FeTe [Cmme] / r2SCAN meta-GGA / bulk modulus: 16 GPa
Dy6H8S5 [R-3m] / HSE06 hybrid DFT (remark: 4f levels left out) / calculated least direct gap: 1.91 eV